Calculated properties

Crystal  Space group  Theory  Result
Ag5SnSe6  C2/m  r²SCAN  D(E_F) with spin-orbit interaction 0.44 per eV per atom
β-silver iodate  -  r2SCAN+rVV10  avg. Bader vol. (Ag) 17.8 Å³; avg. Bader vol. (I) 16.6 Å³; avg. Bader vol. (O) 13.6 Å³
Ba₂Te₃  I4₁/amd  r2SCAN+rVV10  Bader partial charge averaged over Ba sites 1.38 e; Bader partial charge averaged over Te sites -0.92 e
BaPd5Bi2  Immm  r²SCAN  Bader partial charge averaged over Ba sites 1.29 e; Bader partial charge averaged over Pd sites -0.37 e; Bader partial charge averaged over Bi sites 0.28 e
Sr₃Cu₃(PO₄)₄  C2/c  r2SCAN+U  shortest P–O distance 1.51 Å; shortest Cu–O distance 1.91 Å; shortest Sr–O distance 2.47 Å
La₂Mg₁₅Al₂  R3̄m  r²SCAN  magnitude of e²qQ/h at the Al site 4.45 MHz; Al NQR frequency ν_NQR (highest line) 1.33 MHz
Mn₂TiGa  Fm3̄m  r²SCAN  Bader partial charge averaged over Mn sites -0.16 e; Bader partial charge averaged over Ti sites 0.94 e; Bader partial charge averaged over Ga sites -0.63 e
LaSnSbO₆  P312  r²SCAN  11 component of the elastic stiffness tensor in Voigt notation 261 GPa; 12 component of the elastic stiffness tensor in Voigt notation 129 GPa; 13 component of the elastic stiffness tensor in Voigt notation 93.8 GPa; 33 component of the elastic stiffness tensor in Voigt notation 162 GPa; 44 component of the elastic stiffness tensor in Voigt notation 59.6 GPa; 15 component of the elastic stiffness tensor in Voigt notation 21.3 GPa